LDA run on Li2H4O2BrI in Pmm2, #25, -0.5% uniaxial strain along [001] finished: static permittivity = 12